In4S4TeSe (Imm2) by PET-OMAD-S (machine-learned potential) → incompressibility 18 GPa